Computed values

Within HSE06+D3(BJ), trigonal Zr3S4Te2 [No. 164] is found to have a density of states N(E) averaged over approximately E_F ± 0.2 eV of 0.115 states/eV per atom.
tetragonal TiFe2Al [No. 123] (under biaxial strain of -2.25% in the (100) plane) was studied in vdW-DF2, where its density of states N(E) averaged over approximately E_F ± 0.2 eV equals 1.177 states/eV per atom, its average Fermi velocity equals 1.966 10⁵ m/s, its near-E_F spin polarization equals -30.62 %, its maximum site-projected spin moment equals 0.216 μB, its strain energy equals 14.06 meV per atom and its ⟨σ_∥⟩ (tension positive) equals -7.635 GPa.
orthorhombic Ga4AlAsBi4 [No. 44] was studied in r²SCAN, where its density of states N(E) averaged over approximately E_F ± 0.2 eV equals 0.043 states/eV per atom.
monoclinic WSTe [No. 10] (lattice parameters set to TiSTe values) was studied in r²SCAN, where its density of states N(E) averaged over approximately E_F ± 0.2 eV equals 0.440 states/eV per atom.
Within GGA-PBEsol, trigonal Ni2PdSn2 [No. 156] (under biaxial strain of +1.5% in the (0001) plane) is found to have a density of states N(E) averaged over approximately E_F ± 0.2 eV of 0.454 states/eV per atom, a strain energy of 6.557 meV per atom and a ⟨σ_∥⟩ (tension positive) of 4.384 GPa.
Within GGA-PBEsol, monoclinic LaPtSn2 [No. 11] is found to have a density of states N(E) averaged over approximately E_F ± 0.2 eV of 0.372 states/eV per atom.
Within SG4, tetragonal Ni5AgSe [No. 123] is found to have a density of states N(E) averaged over approximately E_F ± 0.2 eV of 0.935 states/eV per atom.
Within r2SCAN+D3(BJ), TaSn2SSe5 [P3m1] (-2.25% biaxial strain in the (0001) plane, other dimensions held) is found to have a density of states N(E) averaged over approximately E_F ± 0.2 eV of 0.242 states/eV per atom, a strain energy of 13.18 meV per atom and a ⟨σ_∥⟩ (tension positive) of -4.024 GPa.
Within HSE, hexagonal PtTe [No. 194] (lattice parameters set to MgTe values) is found to have a density of states N(E) averaged over approximately E_F ± 0.2 eV of 0.555 states/eV per atom and an average Fermi velocity of 6.134 10⁵ m/s.
monoclinic PtS2F2 [No. 12] (P = 1.5 GPa) was studied in optB88-vdW, where its density of states N(E) averaged over approximately E_F ± 0.2 eV equals 0.473 states/eV per atom.
Within GGA-PBEsol, monoclinic Ta5Ru [No. 12] (under biaxial strain of -1.5% in the (001) plane) is found to have a density of states N(E) averaged over approximately E_F ± 0.2 eV of 0.690 states/eV per atom, a strain energy of 8.896 meV per atom and a ⟨σ_∥⟩ (tension positive) of -5.636 GPa.
Within GGA-PBEsol, WPt7 [Fm-3m] is found to have a density of states N(E) averaged over approximately E_F ± 0.2 eV of 1.274 states/eV per atom, a VRH shear modulus G of 87.97 GPa, a Young's modulus E in the Hill approximation of 240.3 GPa, an elastic modulus C11 of 386.5 GPa, an elastic modulus C12 of 255.5 GPa and an elastic modulus C44 of 107.2 GPa.
tetragonal CaAgSn2 [No. 129] was studied in GGA-PBEsol, where its density of states N(E) averaged over approximately E_F ± 0.2 eV equals 0.483 states/eV per atom.
cubic Zr6AgZn [No. 200] was studied in r²SCAN, where its density of states N(E) averaged over approximately E_F ± 0.2 eV equals 1.114 states/eV per atom.
orthorhombic FeCo4Cu3 [No. 47] (under biaxial strain of +2% in the (100) plane) was studied in r2SCAN-L, where its density of states N(E) averaged over approximately E_F ± 0.2 eV equals 0.734 states/eV per atom, its near-E_F spin polarization equals -59.71 % and its maximum site-projected spin moment equals 2.734 μB.
Within HSE12, monoclinic AgCu2In5 [No. 8] (under biaxial strain of -1.6% in the (001) plane) (remark: doubtful: the k-mesh, or the interpolation on it, may be too coarse) is found to have a density of states N(E) averaged over approximately E_F ± 0.2 eV of 0.268 states/eV per atom.
cubic V3Fe [No. 223] was studied in r²SCAN, where its density of states N(E) averaged over approximately E_F ± 0.2 eV equals 0.760 states/eV per atom, its VRH shear modulus G equals 95.73 GPa, its Young's modulus E in the Hill approximation equals 252.4 GPa, its elastic modulus C11 equals 418.0 GPa, its elastic modulus C12 equals 138.2 GPa and its elastic modulus C44 equals 73.95 GPa.
tetragonal La5As4Bi [No. 139] (uniaxial strain ∥ [110]: -3%, transverse dimensions constant) was studied in AM05, where its density of states N(E) averaged over approximately E_F ± 0.2 eV equals 0.108 states/eV per atom.
Within BEEF-vdW, orthorhombic YNi2C2 [No. 70] is found to have a density of states N(E) averaged over approximately E_F ± 0.2 eV of 0.509 states/eV per atom.
tetragonal La2Rh4PdBi3 [No. 115] was studied in HSE, where its density of states N(E) averaged over approximately E_F ± 0.2 eV equals 0.352 states/eV per atom.
hexagonal scandium monotelluride [No. 194] (under biaxial strain of +1.5% in the (10-10) plane) was studied in r²SCAN, where its density of states N(E) averaged over approximately E_F ± 0.2 eV equals 0.606 states/eV per atom, its strain energy equals 3.659 meV per atom and its ⟨σ_∥⟩ (tension positive) equals 1.558 GPa.
hexagonal Fe6InGaB [No. 174] (ferromagnetic order) was studied in r²SCAN, where its density of states N(E) averaged over approximately E_F ± 0.2 eV equals 0.573 states/eV per atom, its near-E_F spin polarization equals -69.92 % and its maximum site-projected spin moment equals 2.771 μB.
Within WC, rhombohedral Hf4N3 [No. 166] is found to have a density of states N(E) averaged over approximately E_F ± 0.2 eV of 0.400 states/eV per atom.
Within r²SCAN, HfNb3Si2Ge2 [Pm] (+2.4% shear strain between [001] and [010]) is found to have a density of states N(E) averaged over approximately E_F ± 0.2 eV of 0.521 states/eV per atom, a strain energy of 3.625 meV per atom and a shear stress component of 2.979 GPa.